DFT results

With r²SCAN+SOC, we obtain for a neutral vacancy on the Rh sublattice (V_Rh) in cubic Zr6RhSn [No. 200] (32-atom cell, from the pure elements) a formation energy E_f of 3.81 eV.
With HSE06, we obtain for a neutral Se interstitial (Se_i) in monoclinic ordered Sn0.5Ge0.5Se [No. 8] (48-atom cell, from the pure elements) (remark: doubtful: it includes the strain energy of another functional's geometry) a formation energy E_f of 2.19 eV.
With MACE-MPA-0 (machine-learned potential), we obtain for a neutral Pt-on-Al antisite (next to 6 Al, 2 Cu and 6 Ni) in PtNi4CuAl6 [P4mm] (24-atom cell, from the pure elements) a formation energy E_f of -0.02 eV.
With LDA, we obtain for neutral antisite Si on the Ta sublattice (Si_Ta) in tetragonal TaSiTe [No. 129] (24-atom cell, from the pure elements) (remark: doubtful: it includes the strain energy of another functional's geometry) a formation energy E_f of 2.69 eV.
Calculations on a neutral Zn interstitial (Zn_i) in rhombohedral SrZn3Sb3 [No. 148] (28-atom cell, from the pure elements) with HSE06 (remark: doubtful: it includes the strain energy of another functional's geometry) yield a formation energy E_f of -0.77 eV.
Calculations on neutral antisite Ba on the Ir sublattice (Ba_Ir) in hexagonal BaIr2Ga9 [No. 191] (24-atom cell, from the pure elements) with r²SCAN yield a formation energy E_f of 10.30 eV.
Calculations on a neutral vacancy on the Ir sublattice (V_Ir) in tetragonal LaTi2Ir2 [No. 139] (25-atom cell, from the pure elements) with HSE06 (remark: doubtful: it includes the strain energy of another functional's geometry) yield a formation energy E_f of 4.11 eV.
Calculations on a neutral O vacancy (next to 1 V) in VRuMo2O10 [P4] (28-atom cell, from the pure elements) with r²SCAN yield a formation energy E_f of 3.05 eV.
With r²SCAN, we obtain for a neutral vacancy on the O sublattice (V_O) (2-fold site) in trigonal K2Pb2Ge2O7 [No. 147] (26-atom cell, from the pure elements) a formation energy E_f of 3.72 eV.
Calculations on a neutral vacancy on the Te sublattice (V_Te) (site 1 of 4) in tetragonal Pb4SnSeTe4 [No. 107] (30-atom cell, from the pure elements) with HSE06 (remark: doubtful: it includes the strain energy of another functional's geometry) yield a formation energy E_f of 2.34 eV.
With PET-OMAD-S (machine-learned potential), we obtain for neutral antisite Zn on the Pt sublattice (Zn_Pt) in tetragonal Pt2PdZn4 [No. 139] (28-atom cell, from the pure elements) a formation energy E_f of 1.44 eV.
With HSE06, we obtain for a neutral In-on-Al antisite in Sc3InAl2N6 [P-3m1] (48-atom cell, from the pure elements) (remark: doubtful: it includes the strain energy of another functional's geometry) a formation energy E_f of 3.37 eV.
Calculations on a neutral vacancy on the O sublattice (v_O) (site 3 of 4) in tetragonal Cs2V5O13 [No. 107] (40-atom cell, from the pure elements) with r²SCAN yield a formation energy E_f of 4.09 eV.
With r²SCAN, we obtain for a neutral Mo vacancy in TiNbMo2 [Fm-3m] (32-atom cell, from the pure elements) a formation energy E_f of 2.49 eV.
Calculations on a neutral Te interstitial (Te_i) in monoclinic Ag3Te [No. 12] (32-atom cell, Te-rich) with PBEsol (remark: doubtful: the cell, or its vacuum, may be too small for this result) yield a formation energy E_f of 1.77 eV.
With mBEEF, we obtain for neutral antisite S on the Te sublattice (S_Te) (next to 4 Cd) in monoclinic ordered Cd0.6Zn0.4S0.4Te0.6 [No. 8] (30-atom cell, from the pure elements) (remark: doubtful: it includes the strain energy of another functional's geometry) a formation energy E_f of -0.87 eV.
With LDA, we obtain for neutral antisite P on the As sublattice (P_As) (site 4 of 5) in monoclinic In3Al4P2As5 [No. 8] (42-atom cell, from the pure elements) (remark: doubtful: it includes the strain energy of another functional's geometry) a formation energy E_f of -0.09 eV.
Calculations on a neutral interstitial F atom (F_i) in tetragonal Cs3NbO8 [No. 121] (24-atom cell, from the pure elements) with r²SCAN yield a formation energy E_f of -2.13 eV.
Calculations on neutral antisite Co on the Ta sublattice (Co_Ta) (site 2 of 2) in hexagonal ordered Ta0.75Nb0.25Co3 [No. 187] (48-atom cell, from the pure elements) with r²SCAN (remark: doubtful: it includes the strain energy of another functional's geometry) yield a formation energy E_f of -0.01 eV.
With PET-OMat-S (machine-learned potential), we obtain for a neutral vacancy on the In sublattice (V_In) (site 2 of 2) in orthorhombic AgCuIn4 [No. 69] (24-atom cell, from the pure elements) a formation energy E_f of 0.59 eV.
With rev-vdW-DF2, we obtain for a neutral vacancy on the Se sublattice (V_Se) (site 1 of 3) in monoclinic Ti5Se8 [No. 12] (26-atom cell, Se-rich) (remark: doubtful: it includes the strain energy of another functional's geometry) a formation energy E_f of 3.54 eV.
Calculations on a neutral vacancy on the Sr sublattice (V_Sr) (site 2 of 2) in monoclinic Sr2Au3Ag [No. 8] (24-atom cell, from the pure elements) with HSE06 (remark: doubtful: it includes the strain energy of another functional's geometry) yield a formation energy E_f of 2.77 eV.
With r²SCAN, we obtain for a neutral vacancy on the Co sublattice (V_Co) (site 1 of 2) in rhombohedral MgCo2BiO6 [No. 146] (40-atom cell, from the pure elements) a formation energy E_f of 3.14 eV.
With r²SCAN, we obtain for a neutral vacancy on the Hf sublattice (V_Hf) (next to 8 Cu) in tetragonal Hf3RuCu2 [No. 123] (24-atom cell, from the pure elements) a formation energy E_f of 2.33 eV.